a Ge dangling bond (backed by two Si and one Ge) near the interface of SiO2 on relaxed Si0.75Ge0.25(001) (1.4 Å into the Si0.75Ge0.25 from interface 1, total charge 0, reaction: Ge• + H2O → Ge-OH + H) was studied in LC-ωPBE (remark: one path at one site in one model; the bonds that change differ from those named; the released atom ends up bonded, not free; the products have a lower arrangement; not checked against measurements), where its energy of the reaction-path end point relative to the neutral dangling bond and H2O at infinite separation equals 0.99 eV.